First-principles data

| Compound | Space group | System | Functional | Result |
|---|---|---|---|---|
| triclinic C$_{26}$H$_{26}$S$_2$ | P$\bar{1}$ | at 4 gigapascals | DD-r2SCANH | theoretical band gap 3.44 eV |
| Ba2GaSe | Cmcm | - | PET-MAD-S 1.6 (machine-learned potential) | volume 36.6 Å³/atom |
| tetragonal ordered Mg$_{0.25}$Cd$_{0.75}$Se | P$\bar{4}$m2 | - | HSE06 | density 4.957 g/cm³; mean distance to the nearest neighbour 2.631 Å; lattice constant a 4.318 Å; lattice constant c 12.17 Å; mean distance from the Se site to its 4 nearest neighbours 2.642 Å |
| tetragonal PtCo$_2$W | P4/mmm | - | rSCAN | mean Fermi velocity 2.204 10⁵ m/s |